First-principles data

r2SCAN meta-GGA predicts that V4Ir2CN (P-3m1) has a volume of 11.3 Å³ per atom.
When Pa2O5 (cubic fluorite-related, Fm-3m) is measured, the density is 11.14 g/cm³. r2SCAN meta-GGA gives Pa2O5 (Pbam) a density of 7.75 g/cm³, an energy above competing phases of -156 meV/atom and a cohesive energy of 7.61 eV/atom.
vdW-DF3-opt2 gives TlOBr (Pmmn) a calculated excess of a free layer's least direct gap over its band gap of 0.05 eV, a depth of a free layer's highest filled level below the vacuum's of 7.30 eV, a step in the vacuum level across a free layer of 0.00 eV, a calculated excess of a free layer's band gap over the crystal's of 0.51 eV and a net moment of a free layer of 0 μB per nm².
PBE0 gives KN3 (P3121) a net moment of 0.00 μB per atom.